Simulation summary

With r2SCAN meta-GGA, we obtain for TiSiO4 (I-4m2) a lowest optical phonon frequency at Γ (imaginary shown as negative) of 255.7 cm^-1, an average electronic part of the relative permittivity of 4.591, a directionally averaged long-wavelength refractive index of 2.143 and an optical birefringence (extraordinary minus ordinary) of 0.069. With HSE06 hybrid DFT, we obtain for ZrWFe2 (P4/mmm) (remark: doubtful) a lowest optical phonon frequency at Γ (imaginary shown as negative) of -87.76 cm^-1.